First-principles data

Task: estimate the r²SCAN result for Ag2CdS4 (I4_1/a).
Answer: mean atomic volume 20.2 Å3/atom

Q: What does PET-OMat-S (machine-learned potential) give for VZrCN (R3m)?
A: The modulus of rigidity (Hill average) is 141.6 GPa, the polycrystalline Young's modulus (Hill) is 357.5 GPa, the elastic stiffness constant C11 is 437.9 GPa, the elastic stiffness constant C12 is 159.2 GPa, the elastic stiffness constant C13 is 158.3 GPa and the elastic stiffness constant C33 is 432.8 GPa.

Q: What does MACE-MPA-0 (machine-learned potential) give for Ta2Pd3Ag (P4mm)?
A: The lowest zone-centre optic mode frequency (negative when imaginary) is 85.74 1/cm.

Q: What does r²SCAN give for RbBrF (I4/mmm)?
A: The lowest zone-centre optic mode frequency (negative when imaginary) is 41.32 1/cm.